DFT results

Hf₀.₅₄Si₀.₃₃Al₀.₁₃OxNy glass (N/(N+O) = 0.17) | r2SCAN+rVV10 (remark: a learned potential made the glass) | mass density: 6.596 g/cm^3 | modulus of elasticity in tension: 132 GPa | mean cation coordination number: 5.21 | mean bond length ⟨d⟩: 1.967 angstrom | per-atom formation energy: -3.02 eV atom⁻¹
Al₀.₃₆Mg₀.₃₆Hf₀.₂₈O₁.₄₆ glass | r²SCAN (remark: a learned potential made the glass) | low-frequency dielectric constant: 12.4